Computed values

Compound	Case	Theory	Remark	Initial-state N 1s binding-energy shift from the perfect crystal (mean over 3 atoms 2.7 Å from the defect's centre) [eV]	Initial-state N 1s binding-energy shift from the perfect crystal (mean over 6 atoms 3.0 Å from the defect's centre) [eV]	Initial-state N 1s binding-energy shift from the perfect crystal (mean over 2 atoms 4.3 Å from the defect's centre) [eV]
β-silicon nitride	Pt_{i}, q = -2	r2SCAN	such values missed their lab check	-0.90	-1.06	-1.04